When double perovskite barium lutetium tantalate is calculated with r2SCAN0 (remark: without LO-TO splitting), the ω_max(Γ) is 855 1/cm.